DFT results

1. trigonal O6 U1 V2 (P-31m, no. 162): r2SCANh computed energy band gap 0.88 eV
2. tetragonal Ag4 F5 Na1 (I4/m, no. 87): r²SCAN density 6.65 g/cm3, decomposition energy ΔE<sub>d</sub> (compound minus competing phases) 7 meV per atom, atomisation energy per atom 3.21 eV atom⁻¹
3. Dy3Sc2S7 (C2/m): r²SCAN density 5.24 g/cm3, decomposition energy ΔE<sub>d</sub> (compound minus competing phases) 10 meV per atom, DOS at the Fermi level 0.11 per eV per atom
4. triclinic Al1 Cu1 Ga14 O24 (P1, no. 1): r²SCAN B<sub>0</sub> 181 GPa